formula & space group & functional & E_hull [meV atom⁻¹] & mass density [g/cc] & DFT+SOC formation energy [eV atom⁻¹] \\
\hline
AtTeY & Pmmn & r2SCAN+rVV10 & 1 & 6.00 & -1.458 \\